crystal  space group  system  theory  result
monoclinic HfV3Si4  Pm  -  PBEsol  average DOS within approximately ±0.2 eV of the Fermi level 0.765 states/eV per atom
tetragonal ZrTiN2  P4/mmm  +3% uniaxial strain parallel to [001]  PBE  average DOS within approximately ±0.2 eV of the Fermi level 0.450 states/eV per atom; ⟨v_F⟩ 6.851 10⁵ m/s; total energy per atom referenced to zero strain 13.20 meV atom⁻¹; σ (uniaxial, tension positive) 12.50 GPa